Simulation summary

Task: estimate the RPBE//rev-vdW-DF2 result for CH₃C(CH₂)CH₂* on Ru(101̄1) (remark: the same calculation in rev-vdW-DF2 missed its lab check).
Answer: formation energy w.r.t. CH₄(g) + H₂(g) 3.47 eV

Q: What does LC-ωPBE-D3(BJ)/SMD//B3LYP-D4 give for the aqueous cleavage of the B-N bond of B(OH)2-NHB(NH2)2 (a cluster model of boron nitride) by HF2⁻ (3 further explicit waters, etchant at 1 mol/L, associative path) (remark: this method missed its lab check)?
A: The Δ‡G at 25 °C (greatest increase from the reactants or any preceding local minimum) is 63.5 kJ mol⁻¹ and the decadic logarithm of the Eyring–Polanyi rate per bond in s⁻¹ at 25 °C with etchant at 1 mol dm⁻³ is 1.7.

Task: estimate the r²SCAN + T-matrix and Boltzmann transport result for the F_{P} defect in B3 AlP (charge state 0, off-center F resembling a vacancy-interstitial pair, defect density 1e20 cm⁻³) (remark: this method missed its lab check).
Answer: average phonon-defect scattering rate at 1 THz due to the mass difference only 0.0064 ns⁻¹, average phonon-defect scattering rate at 1.5 THz due to the mass difference only 0.034 ns⁻¹, average phonon-defect scattering rate at 2 THz due to the mass difference only 0.12 ns⁻¹, average phonon-defect scattering rate at 3 THz due to the mass difference only 0.81 ns⁻¹, average phonon-defect scattering rate at 4 THz due to the mass difference only 4.0 ns⁻¹ and average phonon-defect scattering rate at 6 THz due to the mass difference only 9.1 ns⁻¹

Task: estimate the HSE06 + one-dimensional multiphonon theory result for the Rhᵢ defect in monoclinic HfO₂ (total magnetization (μB): 1 for q = +2, 0 for q = +1) (remark: the host also self-traps holes; depends on where the coupling is taken; such values missed their lab check badly, and real capture can be far faster).
Answer: hole capture cross-section σp at 300 K via direct multiphonon emission, defect charge q = +1 before capture 2.8e-22 cm², hole capture cross-section σp at 150 K via direct multiphonon emission, defect charge q = +1 before capture 7e-24 cm², hole capture cross-section σp at 450 K via direct multiphonon emission, defect charge q = +1 before capture 4e-21 cm², direct multiphonon rate coefficient for hole capture at T = 300 K into the defect with initial charge q = +1 1.9e-15 cm³/s and activation energy of the hole capture cross section near 300 K for charge state +1 0.16 eV

Task: estimate the scalar-relativistic LDA result for an isolated neutral Rh–Au atom pair (pair energy minus the sum of the isolated-atom energies, lowest state found) (remark: not checked against measurements).
Answer: pair interaction energy at an interatomic distance of 1.5 Å 25.03 eV, pair interaction energy at an interatomic distance of 1.6 Å 14.50 eV, pair interaction energy at an interatomic distance of 1.8 Å 3.231 eV, pair interaction energy at an interatomic distance of 2 Å -1.331 eV, pair interaction energy at an interatomic distance of 2.2 Å -2.919 eV and pair interaction energy at an interatomic distance of 2.4 Å -3.251 eV

Q: What does ωB97M-V//ωB97X-D3(BJ) give for gas-phase cleavage of the Re⁺–I bond in ReI⁺ to give Re⁺ and I (remark: not checked against measurements; includes a large, rough spin-orbit shift)?
A: The energy of dissociation at 0 K is 2.17 eV.

Q: What does r²SCAN+rVV10 give for the band of the Si-H stretch of SiH bonded to three Si (5 modes per cell) at the reacting site before the step Si-H* + MoCl5 → Si-MoCl4* + HCl on Si(100)-(2×1), with one H on each dimer atom (1.2 nm² cell)?
A: The harmonic wavenumber of the lowest mode in the band is 2152 cm^-1, the highest harmonic frequency in the band is 2162 cm^-1, the harmonic frequency (E ⊥ surface) is 2161 cm^-1 and the harmonic frequency for in-plane polarization is 2153 cm^-1.

Task: estimate the transition-state theory with Eckart tunneling on ωB97M-V//ωB97X-D3(BJ) result for the gas-phase reaction SiH(CH₃)₃ + HCl → SiHCl(CH₃)₂ + CH₄ (remark: this method missed its lab check on rates).
Answer: common logarithm of the limiting high-pressure reaction probability per collision at 100 °C -24.6, common logarithm of the limiting high-pressure reaction probability per collision at 200 °C -20.2, common logarithm of the limiting high-pressure reaction probability per collision at 300 °C -17.3 and common logarithm of the limiting high-pressure reaction probability per collision at 400 °C -15.3

Task: estimate the r²SCAN with HSE06 band edges result for the Moᵢ defect in Al₅O₁₂Y₃ garnet (remark: a lower state may be missing; a further charge may be stable; the carriers may be the host's own; a charge may not be stable).
Answer: highest stable charge state 6 e

Q: What does ωB97X-D3(BJ) give for gaseous BCl3(NCMe) (name: (acetonitrile)trichloroboron)?
A: The E_ZPE is 1.523 eV.

Q: What does transition-state theory with Eckart tunneling on ωB97M-V//ωB97X-D3(BJ) give for the gas-phase reaction Hf(N(CH3)2)3Cp + SiH3NHSiH3 → Hf(N(SiH3)2)(N(CH3)2)3 + CpH (second reactant: a molecular model of an imide bridge; surface modeled: silicon nitride) (remark: not checked against measurements)?
A: The log10 k_HPL at 100 °C (k in cm³/molecule/s) is -31.3, the log10 k_HPL at 200 °C (k in cm³/molecule/s) is -28.3, the log10 k_HPL at 300 °C (k in cm³/molecule/s) is -26.3 and the log10 k_HPL at 400 °C (k in cm³/molecule/s) is -24.7.

Task: estimate the HSE06 (relaxed in HSE06) result for the O-site F dopant in amorphous InGaZnO (In/Ga/Zn = 1/3/6) (on a threefold O site with Ga (1.82, 1.83 Å) and Zn (1.98 Å) neighbors in the defect-free host, Fermi energy at the conduction band edge, with respect to ½F₂ and ½O₂) (remark: a learned potential made the glass; not checked against measurements; one site in one model).
Answer: charged-state formation energy (q = +1) 0.09 eV

Task: estimate the r²SCAN+rVV10//rev-vdW-DF2 result for HN(CH₃)₂* on Ni(111) (remark: the same calculation in rev-vdW-DF2 missed its lab check).
Answer: adsorption energy (negative values indicate binding) -1.32 eV and formation energy referenced to gas-phase CH₄, NH₃ and H₂ 0.79 eV

Task: estimate the r²SCAN on HSE06 geometries result for the Co_{Ga} defect in GaInO₄Zn in No. 10 (Ga and Zn ordered in rows, charge +1, spin 3/2, about Cs symmetry, nucleus: Ga with 5 O at 1.86 to 2.14 Å, 3.32 Å from the atom with the most spin, mean of 2 alike) (remark: the ground state is unsure; the sign means little, as η is near 1).
Answer: ⁶⁹Ga nuclear quadrupole coupling eQV_zz/h -9.61 MHz

Q: What does transition-state theory on rev-vdW-DF2//r²SCAN+rVV10 give for the reaction MoCl5 → MoCl4* + Cl* at a full inhibitor layer of 1-hexyne (bound by BuCCH → C6H9* + ½ H2; 5.9 per nm²), less one molecule per cell, on bare (110) face of molybdenum (1.54 nm² slab cell, gas phase at 10 Pa) (remark: not checked against measurements; from a constrained structure, not a true saddle; other bonds change too; the inhibitors move aside, over an unknown barrier; the rate leaves out the wait in a deeper state, so may be far too fast; the top may be a constrained point on the way into the layer; with estimated vibrations)?
A: The base-10 logarithm of the reverse rate coefficient in s⁻¹ at 400 °C is 0.6.

Task: estimate the DFT (r2SCAN) result for vacant O site near the boundary between non-crystalline HfO₂ and non-crystalline InGa₃Zn₂O₈ (a-InGa₃Zn₂O₈ side, 0.7 Å from interface 2, local coordination 1 Ga + 1 Hf + 1 Zn) (remark: one site in one model; shallow levels aren't counted; a lower structure may be missing).
Answer: q for E_VBM ≤ EF ≤ E_CBM in a-InGa₃Zn₂O₈ 2 e